First-principles data

Calculations on F4LuRb [R-3m] with PBEsol yield a minimum optical phonon frequency ω_min at the Γ point (imaginary modes negative) of 64.03 1/cm, an average high-frequency dielectric constant of 2.280, a mean long-wavelength refractive index of 1.510 and a birefringence Δn (n_e − n_o) of 0.010.
With rVV10, we obtain for GeSe2Sn [Pmn21] a minimum optical phonon frequency ω_min at the Γ point (imaginary modes negative) of 25.11 1/cm.
Calculations on Co8Nb2TaTi [P3m1] with SevenNet-0 (machine-learned potential) yield a minimum optical phonon frequency ω_min at the Γ point (imaginary modes negative) of 55.96 1/cm.
Calculations on W2Mo2S5Se3 [P3m1] (+2.4% biaxial strain in the (0001) plane) with rVV10 yield a minimum optical phonon frequency ω_min at the Γ point (imaginary modes negative) of 16.17 1/cm.
With r2SCAN, we obtain for a 2D slab of BN (uniaxial ε = -2.4% along the shortest lattice translation) a minimum optical phonon frequency ω_min at the Γ point (imaginary modes negative) of 824.1 1/cm.
Calculations on O4SiZr [F-43m] (at p = 5 GPa) with rigid-ion Morse (force field) yield a minimum optical phonon frequency ω_min at the Γ point (imaginary modes negative) of -111.3 1/cm.
Calculations on Al4SSe2Te [P3m1] with PBE+D3(BJ) yield a minimum optical phonon frequency ω_min at the Γ point (imaginary modes negative) of 21.81 1/cm.
With PBE, we obtain for CuPt-ordered AlAs2Ga a minimum optical phonon frequency ω_min at the Γ point (imaginary modes negative) of 67.38 1/cm.
With PBEsol, we obtain for Ge2O8SnZr [Cmmm] a minimum optical phonon frequency ω_min at the Γ point (imaginary modes negative) of 86.98 1/cm, an average high-frequency dielectric constant of 4.732 and a mean long-wavelength refractive index of 2.175.
With MACE-MPA-0+D3(BJ) (machine-learned potential), we obtain for FeH6MgZn [F-43m] a minimum optical phonon frequency ω_min at the Γ point (imaginary modes negative) of 101.4 1/cm.
Calculations on HfMg4O8Si [C2/m] with PBE yield a minimum optical phonon frequency ω_min at the Γ point (imaginary modes negative) of 105.2 1/cm, an average high-frequency dielectric constant of 3.359 and a mean long-wavelength refractive index of 1.833.
Calculations on BPS4 [I222] (+3.6% biaxial strain in (001), no Poisson relaxation) with r2SCAN+D3(BJ) yield a minimum optical phonon frequency ω_min at the Γ point (imaginary modes negative) of 71.32 1/cm.